Q: What does r2SCAN meta-GGA give for orthorhombic CuFeVO₅ [Pnma] (remark: not an altermagnet)?
A: The spin polarisation of a current along its best direction is 0.00 %, the largest altermagnetic splitting is 0.00 eV and the mean altermagnetic splitting is 0.000 eV.

Task: estimate the r2SCAN meta-GGA result for L10 CoNi [P4/mmm] (remark: not an altermagnet).
Answer: spin polarisation of a current along its best direction 0.00 %, largest altermagnetic splitting 0.00 eV and mean altermagnetic splitting 0.000 eV

Task: estimate the r2SCAN+U result for orthorhombic Cr₂(OH)₃Cl₃ [Fdd2] (remark: not an altermagnet, but too close in energy to one to be ranked).
Answer: spin polarisation of a current along its best direction 0.00 %, largest altermagnetic splitting 0.00 eV and mean altermagnetic splitting 0.000 eV

Q: What does r2SCAN meta-GGA give for tetragonal PbCu₂O₄ [I4₁/a]?
A: The spin polarisation of a current along its best direction is 0.00 %, the largest altermagnetic splitting is 0.00 eV, the mean altermagnetic splitting is 0.000 eV and the lead of the best altermagnetic order over the best other is -7.5 meV per magnetic atom.

Q: What does r2SCAN+U give for monoclinic Fe₂O₂(TeO₃) [P2₁/c]?
A: The spin polarisation of a current along its best direction is 0.00 %, the largest altermagnetic splitting is 0.00 eV, the mean altermagnetic splitting is 0.000 eV and the lead of the best altermagnetic order over the best other is -30.6 meV per magnetic atom.

Task: estimate the r2SCAN meta-GGA result for monoclinic Bi₂MnO₄ [P2₁/c] (remark: not an altermagnet, but too close in energy to one to be ranked).
Answer: spin polarisation of a current along its best direction 0.00 %, largest altermagnetic splitting 0.00 eV and mean altermagnetic splitting 0.000 eV

Q: What does r2SCAN meta-GGA give for monoclinic Nd₂CuRuO₆ [P2₁/c]?
A: The spin polarisation of a current along its best direction is 0.00 %, the largest altermagnetic splitting is 0.00 eV, the mean altermagnetic splitting is 0.000 eV and the lead of the best altermagnetic order over the best other is -27.3 meV per magnetic atom.

Q: What does r2SCAN meta-GGA give for GeRuO4 [P21/c] (remark: not an altermagnet)?
A: The spin polarisation of a current along its best direction is 0.00 %, the largest altermagnetic splitting is 0.00 eV and the mean altermagnetic splitting is 0.000 eV.

Task: estimate the r2SCAN+U result for monoclinic La₂NiIrO₆ [P2₁/c] (remark: not an altermagnet).
Answer: spin polarisation of a current along its best direction 0.00 %, largest altermagnetic splitting 0.00 eV and mean altermagnetic splitting 0.000 eV

Task: estimate the r2SCAN+U result for monoclinic InVO₃ [Cc] (remark: not an altermagnet).
Answer: spin polarisation of a current along its best direction 0.00 %, largest altermagnetic splitting 0.00 eV and mean altermagnetic splitting 0.000 eV

Task: estimate the r2SCAN meta-GGA result for SrCoN [Cmcm] (remark: not an altermagnet).
Answer: spin polarisation of a current along its best direction 0.00 %, largest altermagnetic splitting 0.00 eV and mean altermagnetic splitting 0.000 eV

Q: What does r2SCAN+U give for tetragonal Mg₂V₅O₈ [P4₂/mmc]?
A: The spin polarisation of a current along its best direction is 19 %, the largest altermagnetic splitting is 0.29 eV, the mean altermagnetic splitting is 0.074 eV and the lead of the best altermagnetic order over the best other is 6.7 meV per magnetic atom.

Q: What does r2SCAN+U give for monoclinic Ti₂TaO₆ [C2/m] (remark: not an altermagnet)?
A: The spin polarisation of a current along its best direction is 0.00 %, the largest altermagnetic splitting is 0.00 eV and the mean altermagnetic splitting is 0.000 eV.

Task: estimate the r2SCAN meta-GGA result for K2CuFe2(SH)S3 [Aem2].
Answer: spin polarisation of a current along its best direction 0.00 %, largest altermagnetic splitting 0.00 eV, mean altermagnetic splitting 0.000 eV and lead of the best altermagnetic order over the best other 0.0 meV per magnetic atom

Q: What does r2SCAN meta-GGA give for tetragonal Mn₄Ni₂Pt₂B [P4/mmm] (remark: not an altermagnet)?
A: The spin polarisation of a current along its best direction is 0.00 %, the largest altermagnetic splitting is 0.00 eV and the mean altermagnetic splitting is 0.000 eV.

Task: estimate the r2SCAN+U result for FeGeVO5 [C2/c] (remark: not an altermagnet).
Answer: spin polarisation of a current along its best direction 0.00 %, largest altermagnetic splitting 0.00 eV and mean altermagnetic splitting 0.000 eV

Q: What does r2SCAN+U give for tetragonal FeF₄ [I4₁/amd]?
A: The spin polarisation of a current along its best direction is 0.00 %, the largest altermagnetic splitting is 0.00 eV, the mean altermagnetic splitting is 0.000 eV and the lead of the best altermagnetic order over the best other is 0.0 meV per magnetic atom.

Task: estimate the r2SCAN+U result for monoclinic CuSiO₃ [C2/c] (remark: not an altermagnet).
Answer: spin polarisation of a current along its best direction 0.00 %, largest altermagnetic splitting 0.00 eV and mean altermagnetic splitting 0.000 eV

Q: What does r2SCAN meta-GGA give for monoclinic ScMo(BO₃)₂ [C2/c] (remark: not an altermagnet)?
A: The spin polarisation of a current along its best direction is 0.00 %, the largest altermagnetic splitting is 0.00 eV and the mean altermagnetic splitting is 0.000 eV.

Task: estimate the r2SCAN+U result for Na6NiO4 [Cmc21] (remark: not an altermagnet, but too close in energy to one to be ranked).
Answer: spin polarisation of a current along its best direction 0.00 %, largest altermagnetic splitting 0.00 eV and mean altermagnetic splitting 0.000 eV

Task: estimate the r2SCAN+U result for tetragonal MnNbO₄ [I4₁md].
Answer: spin polarisation of a current along its best direction 0.00 %, largest altermagnetic splitting 0.00 eV, mean altermagnetic splitting 0.000 eV and lead of the best altermagnetic order over the best other -47.7 meV per magnetic atom

Task: estimate the r2SCAN+U result for tetragonal FeCr₂O₄.
Answer: spin polarisation of a current along its best direction 0.00 %, largest altermagnetic splitting 0.00 eV, mean altermagnetic splitting 0.000 eV and lead of the best altermagnetic order over the best other -6.6 meV per magnetic atom

Q: What does r2SCAN meta-GGA give for orthorhombic MnMoO₄ [Pnma] (remark: not an altermagnet)?
A: The spin polarisation of a current along its best direction is 0.00 %, the largest altermagnetic splitting is 0.00 eV and the mean altermagnetic splitting is 0.000 eV.

Task: estimate the r2SCAN+U result for monoclinic Cu₃O₄ [P2₁] (remark: not an altermagnet).
Answer: spin polarisation of a current along its best direction 0.00 %, largest altermagnetic splitting 0.00 eV and mean altermagnetic splitting 0.000 eV